{"formula": "ThAsS(100) slab", "sg": "P4/nmm, No. 129", "case": "7.9 Å film", "xc": "TM", "E_vac − E_VBM [eV]": 4.44}
{"formula": "α-TeO₂(101) slab", "case": "12.2 Å film", "xc": "DFT-LDA", "E_vac − E_VBM [eV]": 6.38}
{"formula": "RbCrCl₃(110) slab", "sg": "C2/c, No. 15", "case": "12.0 Å film", "xc": "HSE06 hybrid DFT", "remark": "not the ground state", "E_vac − E_VBM [eV]": 5.31}
{"formula": "Rb₂HOCl(010) slab", "sg": "P2₁/m, No. 11", "case": "8.8 Å film", "xc": "HSE06 hybrid DFT", "E_vac − E_VBM [eV]": 5.87}
{"formula": "perovskite NaCoF₃(100) slab", "case": "5.6 Å film", "xc": "PBEsol+U", "remark": "not the ground state", "E_vac − E_VBM [eV]": 5.46}
{"formula": "In₂HfO₅(001) slab", "sg": "Cmcm, No. 63", "case": "16.1 Å film", "xc": "HISS+SOC", "E_vac − E_VBM [eV]": 7.42}
{"formula": "Be₂SeTe(110) slab", "sg": "I-42d, No. 122", "case": "5.7 Å film", "xc": "r2SCAN meta-GGA", "E_vac − E_VBM [eV]": 5.96}
{"formula": "Cd₅STe₄(010) slab", "sg": "Cm, No. 8", "case": "6.8 Å film", "xc": "N12", "E_vac − E_VBM [eV]": 5.12}